DFT results

r²SCAN on HSE06 geometries predicts that a missing silicon atom in zinc-blende Si0.5Ge0.5 (an ordered alloy, charge +1, spin 1/2, about C3v symmetry, nucleus: Si with 4 Ge at 2.40 to 2.41 Å, 9.82 Å from the atom with the most spin, mean of 3 alike) (remark: sensitive to the k-mesh; rough, as it's sensitive to the k-mesh; the isotropic part lacks core polarization) has a ²⁹Si isotropic hyperfine coupling constant of -3.26 MHz and an A_dip(²⁹Si) (A∥ = A_iso + 2A_dip) of -0.92 MHz.

DD-PBE0 on HSE06 geometries predicts that Ni on Si's site in diamond cubic Si [Fd-3m] (charge -1, spin 1/2, about Cs symmetry, nucleus: Si with 1 Ni at 2.24 Å and 3 Si at 2.30 to 2.38 Å, 2.24 Å from the atom with the most spin) (remark: not the lowest state that a search found; the ground state is unsure; the isotropic part lacks core polarization) has a ²⁹Si isotropic hyperfine coupling constant of 10.6 MHz and an A_dip(²⁹Si) (A∥ = A_iso + 2A_dip) of 0.64 MHz.

PBEsol on HSE06 geometries gives titanium substituting for silicon paired with a missing nitrogen atom in beta-N4Si3 [P63/m] (charge -3, spin 1, on the N site with 3 Si at a mean 1.74 Å, about Cs symmetry, nucleus: Si with 4 N at 1.67 to 1.77 Å, 2.95 Å from the atom with the most spin, mean of 2 alike) (remark: the ground state is unsure; the isotropic part lacks core polarization) a ²⁹Si isotropic hyperfine coupling constant of -11.5 MHz and an A_dip(²⁹Si) (A∥ = A_iso + 2A_dip) of 0.67 MHz.

PBEsol on HSE06 geometries predicts that boron substituting for silicon in 4H-CSi (4H polytype, charge 0, spin 1/2, on the hexagonal site of Si, about Cs symmetry, nucleus: Si with 4 C at 1.86 to 1.89 Å, 1.86 Å from the atom with the most spin, mean of 2 alike) (remark: the isotropic part lacks core polarization) has a ²⁹Si isotropic hyperfine coupling constant of 17.7 MHz and an A_dip(²⁹Si) (A∥ = A_iso + 2A_dip) of 0.22 MHz.

PBEsol on HSE06 geometries gives Zn on Si's site in alpha-quartz SiO2 [P3221] (charge -1, spin 1/2, about C2 symmetry, nucleus: Si with 4 O at 1.60 to 1.61 Å, 4.1 Å from the atom with the most spin, mean of 2 alike) (remark: the isotropic part lacks core polarization) a ²⁹Si isotropic hyperfine coupling constant of -1.35 MHz and an A_dip(²⁹Si) (A∥ = A_iso + 2A_dip) of -0.28 MHz.

DD-PBE0 on HSE06 geometries predicts that Ge on Si's site in Si2N2O [Cmc21] (charge -1, spin 1/2, about C1 symmetry, nucleus: Si with 1 O at 1.63 Å and 3 N at 1.69 to 1.74 Å, 3.1 Å from the atom with the most spin) (remark: this charge is never the stable one; the isotropic part lacks core polarization) has a ²⁹Si isotropic hyperfine coupling constant of -8.82 MHz and an A_dip(²⁹Si) (A∥ = A_iso + 2A_dip) of -1.10 MHz.

r²SCAN on HSE06 geometries gives a missing zirconium atom in zircon (O4SiZr) (charge -3, spin 1/2, about Cs symmetry, nucleus: Si with 4 O at 1.60 to 1.69 Å, 1.69 Å from the atom with the most spin) (remark: this charge is never the stable one; the state is in doubt; the isotropic part lacks core polarization) a ²⁹Si isotropic hyperfine coupling constant of 33.4 MHz and an A_dip(²⁹Si) (A∥ = A_iso + 2A_dip) of -0.84 MHz.